ferroelectric LiTaO3 in R3c (+3.38% shear strain between [0001] and [11-20]) was studied in hybrid DFT (HSE06), where its mean distance to the nearest neighbour equals 1.928 Å, its shortest distance from O to its first shell of neighbours equals 1.895 Å and its longest distance from O to its first shell of neighbours equals 2.309 Å. rhombohedral HgB2GeO6 in #148 ((11-20)-plane biaxial strain: -2.25%, cell clamped out of plane) was studied in DFT (r2SCAN), where its mean distance to the nearest neighbour equals 1.512 Å, its shortest distance from O to its first shell of neighbours equals 1.366 Å and its longest distance from O to its first shell of neighbours equals 1.370 Å. Ni2Si in P63/mmc (on the lattice of Pt2Si) was studied in DFT (r2SCAN), where its mean distance to the nearest neighbour equals 2.495 Å and its mean distance from the Ni site to its first shell of neighbours equals 2.779 Å. Within DFT (PBEsol), Lu2AsTe in P63/mmc (on the lattice of Sc2AsTe) is found to have a mean distance to the nearest neighbour of 2.745 Å and a mean distance from the Lu site to its 6 nearest neighbours of 2.807 Å.